First-principles data

According to r²SCAN+rVV10, LiVIr2 [Fm-3m] has a theoretical band gap of 0.0 eV.
At the r²SCAN+rVV10 level, Na1 O5 Sc3 [C2/m, #12] shows a formation energy of -3.5 eV per atom.